At the MACE-MPA-0 (machine-learned potential) level, MgSnP2O8 (C2/m) shows a bulk modulus of 73 GPa. At the PET-OMat-S (machine-learned potential) level, Sc3Au2Hg (P4/mmm) shows a volume of 20 Å³/atom.